Simulation summary

Si vacancy near the SiO2/4H-SiC interface, with SiO2 on both polar faces, site bound to 4 C in 4H-SiC, 6.4 Å from interface 2, where its (000-1) carbon face meets SiO2 by HSE06 hybrid DFT (remark: one site in one model; the defect moves or rebonds away from this site; this method missed its lab check) → isotropic C-13 hyperfine coupling of the atom with the most spin at charge state +1 119.5 MHz